Simulation summary

crystal, space group, system, functional, remark, result
Ga-P bond breaking by OH⁻(aq) in GaP modeled as a Ga(OH)₂(H₂O)-PH₂ cluster, -, "2 further explicit waters, etchant at 1 mol/L, an alternative to the lowest path found, hydrolysis", DLPNO-CCSD(T)/CBS//B3LYP-D4 plus ωB97M-V/SMD solvation, "this method missed its lab check; the metal has fewer neighbors than in many solids, so may react far more easily than its film; the metal may hold too few waters; ωB97M-V's barriers on metals are below measured ones", "overall free-energy barrier ΔG‡ (25 °C, largest climb from the reactants or any earlier minimum) 108.8 kJ mol⁻¹"
a-InGaZnO₄ obtained at a quenching rate of 3 K ps⁻¹, -, "O atom (bonded to 1 Ga and 3 Zn; 3.37 Å from the defect) at an O vacancy (charge 0; the missing O was bonded to 1 In, 1 Ga and 2 Zn; nearest metals Ga at 1.7 Å, Zn at 1.7 Å, In at 2.6 Å, Zn at 2.8 Å and Ga at 3.7 Å)", HSE06 on r2SCAN geometries, "such values missed their lab check; a learned potential made the glass; the sign means little, as η is near 1", ¹⁷O NMR quadrupolar coupling parameter C_Q -2.11 MHz
MgO, "Fm3̄m, No. 225", "knocked-on magnesium atom, 184-atom simulation box at 0 K, 6 bonded O neighbours, impulse along [-0.03 0.87 1] at 41° to the direction towards one of them, Mg atom 3.0 Å forward along the recoil axis and 0.2 Å off it", r2SCAN molecular dynamics, "this method missed its lab check in oxides; may depend on the cell's size, as an interstitial ended nearer an image of its vacancy; from the kinematics of one head-on collision with a free atom", minimum incident H ion energy to transfer the threshold displacement energy (any surviving defect) 245 eV; minimum incident He ion energy to transfer the threshold displacement energy (any surviving defect) 77.0 eV; minimum incident B ion energy to transfer the threshold displacement energy (any surviving defect) 43.9 eV; minimum incident F ion energy to transfer the threshold displacement energy (any surviving defect) 38.0 eV; minimum incident Ar ion energy to transfer the threshold displacement energy (any surviving defect) 39.8 eV; minimum incident As ion energy to transfer the threshold displacement energy (any surviving defect) 50.6 eV
gaseous Ru(PhEt)(dmbd), -, "name: (2,3-dimethylbutadiene)(ethylbenzene)ruthenium", r2SCAN-D4//ωB97X-D3(BJ), not checked against measurements, vertical IP 6.60 eV; IP_ad 6.05 eV
"free-standing HfO₂ slab (parent phase: tetragonal P42/nmc, orientation: (001), cation layers: 6)", -, "NH₃ adsorbed on both surfaces at 1 per 25 Å² each, indexed to lattice parameters 3.6, 3.6 and 5.2 Å", r2SCAN+rVV10, "not checked against measurements; the film left that phase as it relaxed, and what it became depends on the search", "slab energy in excess of the bulk crystal and free NH₃ at 0 K, divided by the total area of both surfaces 0.687 J m-2; formation energy relative to monoclinic P21/c bulk and gas-phase NH₃ at 0 K 309.4 meV per cation; integral adsorption energy per NH₃, starting from the uncovered film (negative for exothermic uptake) -1.726 eV"
Si(111) whose top-layer Si atoms each carry one H, -, "etch step (*Si)GeH2(OH) + HF(g) → *SiH + GeH2F(OH)(g) (HF breaking the last Ge-Si back bond), 1.15 nm² slab cell", ωB97M-V//r2SCAN+rVV10 with a CCSD(T) cluster correction, not checked against measurements, "adsorption energy before reaction (negative if bound) -0.49 eV; ΔEr from isolated reactants to desorbed products -0.21 eV; energy of reaction from the isolated reactants to the adsorbed products, without desorption -0.43 eV; ΔE_des of the gaseous product 0.22 eV"
corundum (Al₂O₃), -, "Be on the Al site, charge state -1, off-center Be, free-carrier scattering neglected, defect concentration 1×10²⁰ cm⁻³", PBEsol (partly with r2SCAN force constants) + T-matrix and Boltzmann transport, the same calculation in r2SCAN missed its lab check on dopants that give free carriers, "avg. phonon-defect scattering rate (ΔM only, f = 2 THz) 0.034 ns⁻¹; avg. phonon-defect scattering rate (ΔM only, f = 3 THz) 0.17 ns⁻¹; avg. phonon-defect scattering rate (ΔM only, f = 4 THz) 0.56 ns⁻¹; avg. phonon-defect scattering rate (ΔM only, f = 6 THz) 3.3 ns⁻¹; avg. phonon-defect scattering rate (ΔM only, f = 8 THz) 15 ns⁻¹; avg. phonon-defect scattering rate (ΔM only, f = 12 THz) 23 ns⁻¹"
amorphous Si2N2O, -, "reaction Si-O + H2O → Si-OH + H-O of one molecule with one Si-O bond, at one 1.63 Å bond picked for a low transition state, with the attacked Si bonded to 3 O and 1 N, and the leaving O to 2 Si at an angle of 120° to the bond", r2SCAN+rVV10, a learned potential made the glass; the attacked bond doesn't fully break, calculated E_LUMO − E_HOMO at Γ for the TS cell 4.14 eV; calculated Γ-point electronic gap of the cell in the reaction's final state 4.19 eV
cuprite (Cu₂O), -, "N on the O site, lowest-energy configuration for each charge state", r²SCAN, the supercell may bias an open shell's anisotropy; not checked against measurements, "minimum principal component of the elastic dipole tensor for q = 0 (positive = expansive) -2.2 eV; intermediate principal elastic dipole component, charge 0 (sign convention: positive = expansive) -0.7 eV; P1 in the 0 charge state (elastic dipole principal values ordered P1 ≥ P2 ≥ P3, positive for dilatation of the crystal) -0.4 eV"
the gas-phase dissociative ionization e⁻ + Mo(Me-amd)2 → Mo(Me-amd)⁺ + Me-amd + 2 e⁻, -, "Me-amd: N,N'-dimethylacetamidinato", ωB97M-V//ωB97X-D3(BJ), not checked against measurements, "Eth (thermochemical, 0 K) 10.01 eV"
(0001) surface of ruthenium with every fcc hollow occupied by one hydrogen atom, -, "N atom (in C10H31N5Ta, which has no bond to the surface; bonded to 2 C and Ta; N-C 1.44 to 1.45 Å, N-Ta 2.02 Å) of reacted Ta(NMe2)5 (turned into C10H31N5Ta (with H from the slab, with no bond to the surface)), at a coverage of 0.99/nm²", PBEsol ΔSCF on r2SCAN+rVV10 geometries, "its lab check passed, but had no case like this; other products may be lower; the hole is probably overscreened in this small cell; a charge-transfer final state, so the main line may lie higher", "N 1s core-level binding energy (CLBE, Fermi-level reference, aligned to one measured peak) 399.53 eV"
isolated Al atom on a suspended pristine 1T-TiS₂ monolayer, -, -, rev-vdW-DF2 on r2SCAN+rVV10 geometries, not checked against measurements; assumes that the spin changes freely, "ΔE‡ for passage through the sheet, relative to the landing site 2.03 eV; barrier to cross the sheet from its most stable binding site 2.00 eV"
dissociation of adsorbed IrH(PF₃)₂ into adsorbed Ir(PF₃)₂ and H on Ir(111), -, -, harmonic transition-state theory on r2SCAN+rVV10//rev-vdW-DF2, the same calculation in rev-vdW-DF2 missed its lab check on barriers, log10 of the forward rate coefficient in s⁻¹ at 200 °C 11.5; log10 of the forward rate coefficient in s⁻¹ at 300 °C 11.8; log10 of the forward rate coefficient in s⁻¹ at 400 °C 12.0; base-10 logarithm of the per-site reverse rate constant in s⁻¹ at 300 °C and unit coverages 11.7
the gas-phase dissociative electron attachment e⁻ + InEtCl2 → InEtCl⁻ + Cl, -, -, ωB97M-V//ωB97X-D3(BJ), not checked against measurements, "Eth (thermochemical, 0 K) 1.89 eV"
two-atom system of uncharged Zn and Cs in free space, -, "lowest state found, E(AB) − E(A) − E(B)", scalar-relativistic Hartree-Fock, not checked against measurements, interatomic potential energy U(r) at r = 0.3 Å 9821.7 eV; interatomic potential energy U(r) at r = 0.35 Å 6627.3 eV; interatomic potential energy U(r) at r = 0.4 Å 4659.4 eV; interatomic potential energy U(r) at r = 0.45 Å 3275.3 eV; interatomic potential energy U(r) at r = 0.5 Å 2353.8 eV; interatomic potential energy U(r) at r = 0.6 Å 1314.4 eV
one Pd atom on free-standing monolayer 1H-MoS2 with one Mo vacancy, -, where it lands, r2SCAN+rVV10, this method missed its lab check, distance from the sheet's mid-plane 0.46 Å
β-Si₃N₄, -, "H interstitial, ground-state configuration along the migration path", r²SCAN, not checked against measurements, "lowest principal value of the force dipole tensor at defect charge q = +1, Fermi level at the top of the valence band (positive when it dilates the crystal) 1.5 eV; intermediate principal component of the defect elastic dipole in charge state +1, Fermi energy at the valence-band maximum, positive for a defect that expands the host 4.0 eV; maximum eigenvalue of the elastic dipole tensor Pij for q = +1 and EF = E_VBM (positive = expansive) 4.0 eV"
AlN, -, "H interstitial, charge state -1", r²SCAN, -, H-Al bond length (3 nearest Al atoms) 1.75 Å; k_stretch(H–Al) for the 3 nearest Al atoms 2.4 eV/Å²; H-N bond length (3 nearest N atoms) 2.27 Å; k_stretch(H–N) for the 3 nearest N atoms 3.7 eV/Å²; d(H–N) for the 4th–6th nearest N atoms 2.28 Å; bond-stretching force constant k between H and its 4th through 6th closest N atoms 2.9 eV/Å²
the gas-phase dissociative electron attachment e⁻ + FeH2(CO) → FeH(CO) + H⁻, -, -, B2GP-PLYP-D3(BJ)//ωB97X-D3(BJ), not checked against measurements; a ground state's spin is unsure; spin-contaminated, "Eth (thermochemical, 0 K) 0.93 eV"
"Mo native oxide, modeled as a-MoO₃ with 4.1 OH/nm²", -, "HfCl4 adsorbed on a full inhibitor layer of acetic acid (bound by AcOH + OH* → C2H3O2* + H2O; 4.1 per nm²), less one molecule per cell,, in-plane cell area 1.46 nm²", rev-vdW-DF2//r2SCAN+rVV10, not checked against measurements; a better pose may have been missed; a structure isn't fully relaxed; one patch of a glass that a learned potential made; the reference layer relaxed to a lower form, E_ads of the molecule (negative = bound) -0.85 eV
a 4-layer stack of GaS in AbbA BccB CaaC AbbA stacking, -, "sites lettered from the bottom, anions in capitals", HSE06 on r2SCAN+rVV10 geometries, not checked against measurements, calculated electronic band gap 2.55 eV
gas-phase dissociative electron attachment e⁻ + Mo(CO)4(SMe2) → Mo(CO)3(SMe2)⁻ + CO, -, -, PBE0-D3(BJ)//ωB97X-D3(BJ), not checked against measurements, "Eth (thermochemical, 0 K) 0.71 eV"
Rh₂Si, "Pnma, No. 62", stoichiometric compound, PBEsol + transition-state theory with r2SCAN vibrations, the same calculation in r2SCAN missed its lab check on diffusion in compounds; a lower path may exist, "Ea of Si net-transport diffusivity (not tracer) at 300 °C, ∥ c 4.41 eV; log10 D_Si (cm²/s) at 100 °C, ∥ c, net transport, not tracer -59.9; log10 D_Si (cm²/s) at 300 °C, ∥ c, net transport, not tracer -39.1; log10 D_Si (cm²/s) at 400 °C, ∥ c, net transport, not tracer -33.3"
"monoclinic ZrO₂(1̄11), hydroxylated (4.5 bridging OH per nm²)", -, "reaction O-H* + Ru(EtCp)2 → O-Ru(EtCp)* + EtCpH (Ru(EtCp)2 = bis(ethylcyclopentadienyl)ruthenium) at a full inhibitor layer of 3-hexyne (bound by hexyne + H* → C6H11*; 3.0 per nm²), less one molecule per cell,, supercell area 1.33 nm², p_gas = 10 Pa", transition-state theory on optB88-vdW//r2SCAN+rVV10, not checked against measurements; the reference layer relaxed to a lower form; with estimated vibrations, "log₁₀ of the net reaction rate per surface site (s⁻¹) at 150 °C, side reactions ignored -18.0; log₁₀ of the net reaction rate per surface site (s⁻¹) at 250 °C, side reactions ignored -13.6; log₁₀ of the net reaction rate per surface site (s⁻¹) at 350 °C, side reactions ignored -10.7"
the reaction Rh(acac)2* + O* → Rh(acac)* + CH3C(O)2CHC(CH3)O* on Rh(211), -, acac: acetylacetonate, rev-vdW-DF2, DFT didn't follow the whole path; further bonds break past the saddle, transition-state Rh–O bond length for the bond being broken 3.45 Å; transition-state C–O distance for the bond being formed 1.94 Å; modulus of the imaginary harmonic frequency of the transition structure on a rigid slab 449 cm⁻¹; net Bader charge of the adsorbate at the transition state -1.17 e; ZPE difference between transition state and initial state -0.03 eV
atomic Al adsorbed on Al-terminated θ-CuAl2(001) precovered with 2.7 dmap per nm², -, "1.83 nm² cell, dmap: 1-dimethylamino-2-propoxide", rev-vdW-DF2, the surface itself rearranges; the search may have missed a lower arrangement of the layer, adsorption-induced work function shift Δφ -0.29 eV; highest-frequency harmonic mode of the adsorbate 375 cm⁻¹
gaseous FeO2⁻, -, anion of: iron dioxide, ωB97M-V//ωB97X-D3(BJ), a ground state's spin is unsure, 2S+1 (ground state) 6
"(0001) surface of wurtzite CoO bearing 5.7 bridging OH groups per square nanometre, representing cobalt native oxide", -, "tetrakis(dimethylamido)hafnium adsorbed on a full inhibitor layer of aniline (bound by aniline + OH* → C6H6N* + H2O; 3.6 per nm²), supercell area 1.40 nm², p_gas = 10 Pa", transition-state theory on HSE06-D3(BJ)//r2SCAN+rVV10, not checked against measurements; with estimated vibrations, "common logarithm of the fraction of sites occupied by the intact molecule at equilibrium at 250 °C, disregarding reactions -7.7"
α phase of the clean GaAs(001)-c(4×4) surface, -, "reaction SiH4(g) → SiH3* + H* (dissociative adsorption; SiH3 goes to the As atom and H to the Ga atom) at the two atoms of one dimer (bare Ga and bare As), for the centre dimer of a block in a cell of 1.28 nm²", r2SCAN+rVV10, -, "ZPE correction to the activation barrier, relative to the adsorbed state -0.04 eV; zero-point vibrational energy (ZPVE) correction to the TS energy, relative to the separated reactants 0.00 eV; zero-point vibrational contribution to ΔE_ads in the pre-reaction state 0.04 eV; zero-point vibrational energy (ZPVE) correction to the reaction energy of the product relative to the separated reactants 0.02 eV"
gaseous MoOCl(OtBu), -, name: (tert-butoxo)chlorooxomolybdenum, binary-encounter-Bethe (BEB) theory on Hartree-Fock orbitals with an ωB97M-V threshold, not checked against measurements; Hartree-Fock's electronic state may differ from DFT's, electron collisional ionisation rate coefficient in a Maxwellian plasma with kT_e = 2 eV 2.8e-16 m³/s; electron collisional ionisation rate coefficient in a Maxwellian plasma with kT_e = 3 eV 2.6e-15 m³/s; electron collisional ionisation rate coefficient in a Maxwellian plasma with kT_e = 5 eV 2e-14 m³/s; electron collisional ionisation rate coefficient in a Maxwellian plasma with kT_e = 10 eV 1.2e-13 m³/s
"Si₀.₅Ge₀.₅(001)-(2×1) at the Si in-plane lattice parameter (ε = −2.0%), otherwise clean", -, "reaction CH2* → CH* + H* (decomposition of an adsorbed fragment; the group's H moves to a surface Si atom that is two bonds from its site) bridging the two atoms of one dimer (Si and Si), in-plane supercell area 2.36 nm²", HSE06-D3(BJ)//r2SCAN+rVV10, not checked against measurements; one random arrangement of the alloy, "reaction energy 0.50 eV; reaction energy to the product, at the best site found 0.39 eV"
two-atom system of uncharged Ni and Se in free space, -, energetically most favorable electronic state identified, scalar-relativistic r2SCAN, -, excitation energy from the lowest to the next electron configuration found at 0.35 Å 0.42 eV; excitation energy from the lowest to the next electron configuration found at 0.4 Å 0.67 eV; excitation energy from the lowest to the next electron configuration found at 0.45 Å 0.05 eV; excitation energy from the lowest to the next electron configuration found at 1 Å 0.03 eV; excitation energy from the lowest to the next electron configuration found at 1.1 Å 0.01 eV; excitation energy from the lowest to the next electron configuration found at 1.2 Å 0.70 eV